Simulation summary

[DFT (r2SCAN)] amorphous InGaZnO4 of low density (4.75 g/cm³), Ga atom (bonded to 4 O at 1.80 to 1.93 Å), defect-free, quenched sample 4 (remark: such values missed their lab check; a learned potential made the glass): quadrupole coupling C_Q of ⁷¹Ga = 18.4 MHz, field-gradient asymmetry η = 0.44
[HSE06 on r2SCAN geometries] amorphous 1:3:2 indium-gallium-zinc oxide, Ga atom (bonded to 4 O; 3.45 Å from the defect) at an O vacancy holding two H (charge +2; as one H on metal and a hydroxyl; the missing O was bonded to 1 In, 1 Ga and 2 Zn; nearest metals Ga at 1.7 Å, Zn at 2.1 Å, Zn at 2.3 Å, In at 2.8 Å and Ga at 3.5 Å) (remark: such values missed their lab check; a learned potential made the glass): quadrupole coupling C_Q of ⁷¹Ga = 19.1 MHz
[HSE06 on r2SCAN geometries] amorphous In-Ga-Zn oxide (In:Ga:Zn = 4:2:3), Ga atom (bonded to 4 O at 1.83 to 1.94 Å), defect-free, quenched sample 5 (remark: such values missed their lab check; a learned potential made the glass): quadrupole coupling C_Q of ⁷¹Ga = 16.4 MHz
[HSE06 on r2SCAN geometries] amorphous Ga2O3 (a-Ga2O3), Ga atom (neighbours O at 1.84, 1.90, 1.91 and 2.00 Å; nearest metal Ga at 2.88 Å; 2.26 Å from the defect) at an O vacancy (charge +2; the missing O was bonded to 3 Ga; nearest metals Ga at 2.3 Å, Ga at 2.4 Å, Ga at 2.7 Å, Ga at 3.0 Å and Ga at 3.3 Å) (remark: such values missed their lab check; a learned potential made the glass): quadrupole coupling C_Q of ⁷¹Ga = 53.3 MHz, field-gradient asymmetry η = 0.38
[DFT (r2SCAN)] amorphous gallium zinc oxide with an atomic Ga:Zn ratio of 2:1, Ga atom (bonded to 4 O at 1.80 to 1.91 Å), quenched structure 2, no defects (remark: such values missed their lab check; a learned potential made the glass): quadrupole coupling C_Q of ⁷¹Ga = -15.3 MHz, field-gradient asymmetry η = 0.45
[DFT (r2SCAN)] amorphous 1:2:1 indium-gallium-zinc oxide, Ga atom (bonded to 4 O; 3.81 Å from the defect) at interstitial H (charge -1; as H on metal; nearest metals In at 1.8 Å, In at 2.6 Å, In at 3.2 Å, In at 3.4 Å and Ga at 3.4 Å) (remark: such values missed their lab check; a learned potential made the glass; usually not the lowest form at this charge): quadrupole coupling C_Q of ⁷¹Ga = 12.2 MHz, field-gradient asymmetry η = 0.56
[DFT (r2SCAN)] amorphous gallium zinc oxide with an atomic Ga:Zn ratio of 1:2, Ga atom (bonded to 4 O at 1.82 to 1.92 Å), quenched structure 1, no defects (remark: such values missed their lab check; a learned potential made the glass): quadrupole coupling C_Q of ⁷¹Ga = 15.9 MHz, field-gradient asymmetry η = 0.68
[r2SCAN with semicore states] amorphous indium gallium oxide with an atomic In:Ga ratio of 1:2, Ga atom (bonded to 5 O at 1.89 to 1.95 Å), quenched structure 1, no defects (remark: such values missed their lab check; a learned potential made the glass): quadrupole coupling C_Q of ⁷¹Ga = 18.4 MHz
[DFT (r2SCAN)] amorphous indium gallium oxide with an atomic In:Ga ratio of 1:5, Ga atom (bonded to 4 O at 1.82 to 1.85 Å) (the higher in coupling of 2 such), quenched structure 2, no defects (remark: such values missed their lab check; a learned potential made the glass): quadrupole coupling C_Q of ⁷¹Ga = -9.3 MHz, field-gradient asymmetry η = 0.59
[LAK on r2SCAN geometries] amorphous In-Ga oxide (In:Ga = 1:1), Ga atom (bonded to 4 O; to 5 O without the defect; 3.94 Å from the defect) at an O vacancy (charge +2; the missing O was bonded to 4 In; nearest metals In at 2.1 Å, In at 2.2 Å, In at 2.5 Å, In at 2.7 Å and Ga at 3.7 Å) (remark: such values missed their lab check; a learned potential made the glass): quadrupole coupling C_Q of ⁷¹Ga = -20.0 MHz
[DFT (r2SCAN)] amorphous 2:1:1 indium-gallium-zinc oxide, Ga atom (bonded to 4 O; 3.44 Å from the defect) at interstitial H (charge -1; as H on metal; nearest metals In at 1.9 Å, In at 1.9 Å, In at 2.9 Å, Zn at 3.3 Å and Ga at 3.4 Å) (remark: such values missed their lab check; a learned potential made the glass; usually not the lowest form at this charge): quadrupole coupling C_Q of ⁷¹Ga = 16.0 MHz, field-gradient asymmetry η = 0.70
[HSE06 on r2SCAN geometries] amorphous 1:4:1 indium-gallium-zinc oxide, Ga atom (bonded to 5 O; 3.13 Å from the defect) at an O vacancy (charge 0; the missing O was bonded to 3 Ga; nearest metals Ga at 1.5 Å, Ga at 1.7 Å, Ga at 2.3 Å, Ga at 3.1 Å and Zn at 3.1 Å) (remark: such values missed their lab check; a learned potential made the glass): quadrupole coupling C_Q of ⁷¹Ga = 18.8 MHz